Ba₂MgS₂I₂ (100) [I4/mmm], slab thickness = 5.0 Å
functional: r²SCAN+rVV10+SOC
VBM depth below vacuum: 5.83 eV